{"formula": "near-interface O vacancy in Si4O5N2/Si(001)", "case": "4.7 Å into the amorphous Si4O5N2 from interface 1, total charge 0, reaction: among the atoms of Si-Si + a free H atom, a step that forms Si-H", "xc": "HSE06", "remark": "one path at one site in one model; a more direct path may be much lower; a doubtful saddle; no saddle lies above both ends; not checked against measurements", "energy of the transition state relative to the neutral site alone and a free H atom [eV]": 0.06}
{"formula": "gas-phase reaction Hf(CH3)2Cp2 + cyclo[OSiH2OSiH2OSiH2] → Hf(OSiH2OSiH2OSiH2(cyclo[CHCHCHCHCH]))(CH3)2Cp", "case": "second reactant: a molecular model of a siloxane ring of three Si; surface modeled: silica", "xc": "r2SCAN-D4//ωB97X-D3(BJ)", "remark": "not checked against measurements", "enthalpy of reaction at 298 K [kJ/mol]": 39.6}
{"formula": "slab model of the tetragonal Hf0.5Zr0.5O2 (001) surface (P42/nmc, free-standing, 8 cation layers)", "case": "indices in the a, b, c = 3.6, 3.6, 5.2 Å setting, Hf/Zr alternating plane by plane, adsorbate-free", "xc": "r2SCAN+rVV10", "remark": "not checked against measurements", "average bond distance in metal layer 1 counting inward from the surface (mean of top and bottom) [angstrom]": 2.049, "average bond distance in metal layer 2 counting inward from the surface (mean of top and bottom) [angstrom]": 2.112, "average bond distance in metal layer 3 counting inward from the surface (mean of top and bottom) [angstrom]": 2.135, "average bond distance in metal layer 4 counting inward from the surface (mean of top and bottom) [angstrom]": 2.142}
{"formula": "bare Cu(111)", "case": "reaction Hf(NMe2)4 → Hf(NMe2)3* + NMe2* (Hf(NMe2)4 = tetrakis(dimethylamido)hafnium) at a full inhibitor layer of butylamine (bound by BuNH2 → C4H10N* + ½ H2; 6.1 per nm²), less one molecule per cell,, 1.48 nm² cell, gas at 10 Pa", "xc": "transition-state theory on r2SCAN+rVV10", "remark": "not checked against measurements; a surface atom is drawn up, over an unknown barrier; from a constrained structure, not a true saddle; the inhibitors move aside, over an unknown barrier; with estimated vibrations", "log10(ν / s⁻¹) of the reaction out of the adsorbed state at 250 °C": 9.9, "log10[k(250 °C)/s⁻¹] for the adsorbed precursor state reacting": -28.9}
{"formula": "gas-phase reaction Ni(CH2CHCH2)2 → Ni + CH2CHCH2CH2CHCH2", "xc": "ωB97M-V//PBE0-D3(BJ)", "remark": "not checked against measurements; unsure, as CCSD(T) disagrees; a ground state's spin is unsure", "reaction enthalpy at 298 K [kJ/mol]": 249.1}
{"formula": "H penetration TS at CoSi(100) (Co/Si-terminated)", "case": "H overlayer of areal density 10.3 nm⁻² (8 atoms per cell), most weakly held atom between its optimal sites on the surface and no more than 2.15 Å beneath it, remainder left adsorbed", "xc": "rev-vdW-DF2", "remark": "rough, as the saddle is mainly a motion of other atoms", "ν⊥(H) (lower of two modes perpendicular to the path, fixed host) [cm⁻¹]": 1065, "frequency ν of the stiffer of the two H vibrations perpendicular to the diffusion path, host held fixed [cm⁻¹]": 1181}
{"formula": "formation of [Cu(C6H4O2)2]²⁻ from [Cu(C6H4O2)(H2O)2] and C6H4O2²⁻ with release of 2 H2O in aqueous solution", "case": "ligand, in any protonation state: catecholate", "xc": "PBE0-D3(BJ)/SMD//B3LYP-D4 with no outer waters", "remark": "the same calculation in ωB97M-V/SMD missed its lab check; the method's mean absolute error on like measurements is 8.8 log units; a ligand is largely a radical, so the oxidation state is only formal", "lg K for complex formation at 25 °C": 28.7}
{"formula": "bare a-Al2O3", "case": "bis(ethylcyclopentadienyl)ruthenium adsorbed on a full inhibitor layer of (dimethylamino)trimethylsilane (bound by SiMe3(NMe2) → SiC4H12N* + CH3*; 0.9 per nm²), 1.11 nm² surface unit cell", "xc": "rev-vdW-DF2//r2SCAN+rVV10", "remark": "not checked against measurements; one patch of a glass that a learned potential made", "adsorption energy of the intact molecule, negative when bound [eV]": -1.12}
{"formula": "bare ruthenium(0001)", "case": "reaction SiH3(NiPr2) → SiH2(NiPr2)* + H* (SiH3(NiPr2) = (diisopropylamino)silane) at a full inhibitor layer of aniline (bound by aniline → C6H6N* + ½ H2; 1.9 per nm²), 1.57 nm² surface unit cell", "xc": "r2SCAN+rVV10", "QTAIM charge of the reacting Ru atom at the transition state [e]": -0.12, "QTAIM charge of the reacting Si atom at the transition state [e]": 1.84, "QTAIM charge of the reacting H atom at the transition state [e]": -0.23}
{"formula": "the gas-phase ligand exchange TiI4 + Si2H6 → TiHI3 + SiH3SiH2I", "xc": "ωB97X-D3(BJ)", "length of the new titanium–hydrogen bond in the first reaction product [angstrom]": 1.65, "Mayer bond order of the new Ti-H bond in the first product": 0.97, "q_Hirshfeld(Ti) in product 1 [e]": 0.24, "new Si–I bond length in the second product [angstrom]": 2.43, "Mayer bond order of the second product's new silicon–iodine bond": 1.12, "Si Hirshfeld charge (reaction site, product 2) [e]": 0.19}
{"formula": "F on O's site in amorphous In-Ga-Zn oxide (In:Ga:Zn = 1:4:1)", "case": "Fermi level at the conduction band minimum, against ½F2 and ½O2", "xc": "HISS", "remark": "a learned potential made the glass; not checked against measurements; some of its traps are shallow in r2SCAN, and may ionise in a larger cell", "std. dev. of formation energy over sites, q = -1 [eV]": 0.36}
{"formula": "dissociative electron attachment to gas-phase SiF2(NH2) yielding SiF(NH2)⁻ + F", "xc": "ωB97M-V//ωB97X-D3(BJ)", "remark": "not checked against measurements", "thermodynamic threshold energy at 0 K [eV]": 4.75}
{"formula": "zinc-blende SiGe", "sg": "F-43m", "case": "vacancy of Ge next to interstitial F, an ordered alloy, net spin 2 μB at charge -1 and 1 μB at charge -2", "xc": "DD-r2SCAN", "remark": "the spin is unsure; such values missed their lab check", "ΔE_rel at q = -1, initial geometry q = -2 [eV]": 0.15, "Huang–Rhys factor in charge state -1, starting from the geometry of charge state -2": 15, "ħΩ (charge -1, -1/-2 configuration coordinate) [meV]": 10, "ΔE_rel at q = -2, initial geometry q = -1 [eV]": 0.17, "Huang–Rhys factor in charge state -2, starting from the geometry of charge state -1": 13, "ħΩ (charge -2, -1/-2 configuration coordinate) [meV]": 12}
{"formula": "gas-phase dissociative electron attachment e⁻ + Mo(NtBu)2Cl2 → Mo(NtBu)2Cl + Cl⁻", "xc": "PBE0-D3(BJ)//ωB97X-D3(BJ)", "remark": "not checked against measurements", "thermodynamic threshold energy at 0 K [eV]": 0.69}
{"formula": "amorphous InGaZnO4", "case": "O atom (bonded to 1 In and 3 Ga; 2.63 Å from the defect) (the higher in coupling of 2 such) at interstitial H (charge +1; as a hydroxyl; nearest metals Ga at 2.3 Å, In at 2.6 Å, Ga at 2.6 Å, Zn at 2.7 Å and Ga at 2.9 Å)", "xc": "r²SCAN", "remark": "such values missed their lab check; a learned potential made the glass", "NQCC C_Q for ¹⁷O [MHz]": 2.60, "EFG asymmetry parameter η": 0.62}
{"formula": "fluorine–potassium neutral-atom pair in isolation", "case": "different orbitals for different spins, lowest state found", "xc": "scalar-relativistic r2SCAN", "remark": "spin-contaminated, so the true ground state's may differ", "number of excess majority-spin electrons at a distance of 0.125 Å": 0.00, "number of excess majority-spin electrons at a distance of 0.15 Å": 0.00, "number of excess majority-spin electrons at a distance of 0.2 Å": 0.00, "number of excess majority-spin electrons at a distance of 0.25 Å": 0.00, "number of excess majority-spin electrons at a distance of 0.3 Å": 0.00, "number of excess majority-spin electrons at a distance of 0.35 Å": 0.00}
{"formula": "O vacancy near the interface of a-Al2O3 on In2O3(001) in the bixbyite (Ia-3) structure", "case": "5.2 Å from interface 1 on the amorphous Al2O3 side", "xc": "HISS", "remark": "one site in one model; one charge is only metastable; the defect moves or rebonds away from this site; the same calculation in HSE06 missed its lab check", "position of the +1/0 defect level above the bixbyite In2O3 valence band maximum [eV]": 4.90}
{"formula": "planar-constrained hexagonal h-Al0.75Sc0.25N doped with Ge on 6.25% of cation sites and charge-balanced by 2.08% cation vacancies", "case": "0 GPa, Al32Sc12Ge3N48 quasirandom supercell, single configuration", "xc": "PBEsol", "remark": "not checked against measurements", "total energy difference with respect to the wurtzite phase [meV per formula unit]": 100.4}
{"formula": "reaction intermediate for Si–N bond cleavage by OH⁻ in the SiCN cluster model Si(CH3)(OH)2-NHSiH3 in aqueous solution", "case": "3 further explicit waters, etchant at 1 mol/L, associative path; at this point: adduct", "xc": "ωB97M-V/SMD//B3LYP-D4", "Wiberg bond index of the Si–N bond to the leaving group": 0.69, "IAO charge on the central Si atom [e]": 1.72, "IAO charge on the leaving N [e]": -1.15}
{"formula": "amorphous SiOₓ with x = 1.75 (modelled as Si40O70)", "case": "reaction Si-O + HF → Si-F + H-O of one molecule with one Si-O bond, at one 1.63 Å bond picked for a low transition state, with the attacked Si bonded to 4 O, and the leaving O to 2 Si at an angle of 119° to the bond", "xc": "PBE0-D3(BJ) on r2SCAN+rVV10 geometries", "remark": "not checked against measurements; the glass is a bond-switching model", "pre-reaction complex (PRC) formation energy from the free gas molecule and the empty glass host [eV]": -0.22}
{"formula": "carbon–gallium neutral-atom pair in isolation", "case": "energetically lowest electronic state obtained", "xc": "scalar-relativistic r2SCAN", "energy gap between the two lowest electronic configurations found at 0.45 Å [eV]": 0.04, "energy gap between the two lowest electronic configurations found at 0.5 Å [eV]": 0.52, "energy gap between the two lowest electronic configurations found at 0.6 Å [eV]": 0.17, "energy gap between the two lowest electronic configurations found at 0.7 Å [eV]": 0.23, "energy gap between the two lowest electronic configurations found at 0.8 Å [eV]": 0.40, "energy gap between the two lowest electronic configurations found at 0.9 Å [eV]": 0.27}
{"formula": "HF2⁻-induced Ge–Ge cleavage of GeH2(GeH3)-GeH3 in water (cluster model for Ge)", "case": "adduct-free direct pathway, 1 M etchant, 3 added explicit waters", "xc": "PBE0-D3(BJ)/SMD//B3LYP-D4", "remark": "this method missed its lab check; the change with temperature is unreliable; a lower path may exist; ωB97M-V's barriers for Ge and SiGe are far above those from measured etch rates", "log10 of the Eyring rate constant per bond (s⁻¹) at 80 °C and 1 M etchant": -10.8}
{"formula": "antipolar orthorhombic (Pbca) HfO2", "case": "clamped to the polar phase's (001) plane at -2% biaxial strain, in its own lowest orientation", "xc": "PBEsol", "remark": "not checked against measurements", "shortest pseudocubic lattice parameter [angstrom]": 4.917, "median of the three pseudocubic lattice parameters [angstrom]": 5.124, "largest of the three pseudocubic cell lengths [angstrom]": 5.223}
{"formula": "gas-phase dissociative electron attachment e⁻ + C2F5CH=CH2 → C2F5 + C2H3⁻", "case": "parent molecule: 3,3,4,4,4-pentafluoro-1-butene", "xc": "B2GP-PLYP-D3(BJ)//ωB97X-D3(BJ)", "remark": "not checked against measurements", "thermodynamic threshold energy at 0 K [eV]": 3.88}